Experimentally, TlInSe2 (tetragonal, I4/mcm) has a density of 7.18 g/cm³ (single crystal, 293 K). TlInSe2 [I-4m2] was studied in r²SCAN+rVV10, where its density equals 6.91 g/cm³ and its cohesive energy equals 3.23 eV/atom. Within r2SCAN, KLiTiS3 [C2/c] is found to have a density of 2.38 g/cm³, an energy above competing phases of -1 meV/atom and a cohesive energy of 4.24 eV/atom. Within PBE, CuRu<sub>2</sub>Mn<sub>6</sub> [I4/mmm] is found to have a density of 8.46 g/cm³, an energy above competing phases of 90 meV/atom, a cohesive energy of 4.41 eV/atom and a states at Fermi level of 0.69 per eV per atom. W<sub>2</sub>YB<sub>6</sub> [Immm] was studied in PBE, where its density equals 9.22 g/cm³, its cohesive energy equals 6.95 eV/atom and its states at Fermi level equals 0.21 per eV per atom. Experiment gives RhSb (Pnma) a density of 10.27 g/cm³ (X-ray). MnP-type RhSb (non-spin-polarized) was studied in r2SCAN, where its density equals 10.01 g/cm³, its cohesive energy equals 4.52 eV/atom and its states at Fermi level equals 0.37 per eV per atom. When TlS (tetragonal, I4/mcm) is measured, the density is 7.61 g/cm³. Within r2SCAN, TlS [C2] is found to have a density of 6.66 g/cm³, an energy above competing phases of 37 meV/atom and a cohesive energy of 2.82 eV/atom. Within r2SCAN, Hg<sub>2</sub>AsF<sub>6</sub> [Cmmm] is found to have a density of 5.17 g/cm³, an energy above competing phases of 39 meV/atom, a cohesive energy of 2.88 eV/atom and a states at Fermi level of 0.05 per eV per atom. Within r2SCAN, CsCdNbS4 [I-4] is found to have a density of 3.49 g/cm³. As measured, Pb2MgWO6 (C2221) has a density of 9190 kg/m³. Pb<sub>2</sub>MgWO<sub>6</sub> (lead magnesium tungstate) [Fm-3m] was studied in r2SCAN, where its density equals 9.43 g/cm³, its energy above competing phases equals 13 meV/atom and its cohesive energy equals 5.31 eV/atom. Within r2SCAN, Li2Mn5Ga5 [P4/mmm] is found to have a density of 6.11 g/cm³, a cohesive energy of 3.01 eV/atom and a states at Fermi level of 0.33 per eV per atom. Within r²SCAN+rVV10, PBr<sub>2</sub>Cl [P-1] is found to have a density of 3.09 g/cm³, an energy above competing phases of 9 meV/atom and a cohesive energy of 2.50 eV/atom. S5O4 [P1] was studied in rev-vdW-DF2, where its density equals 2.46 g/cm³.